IGZO (space group P2/m), pair made of substitutional magnesium on the zinc site and the oxygen self-interstitial (Mg_Zn–O_i), Ga and Zn ordered in rows, charge -2, atom: O with 1 Ga at 1.87 Å, 2 Zn at 1.96 to 2.16 Å, 1 Mg at 2.14 Å and 1 O at 2.39 Å, part of the defect | r2SCAN ΔSCF (remark: such values missed their lab check) | core-level O 1s binding-energy shift (relative to the mean over O's sites in the perfect crystal): -2.19 eV | initial-state part of the O 1s shift (relative to the mean over O's sites in the perfect crystal): -2.25 eV | final-state (screening) part of the O 1s shift (relative to the mean over O's sites in the perfect crystal): 0.06 eV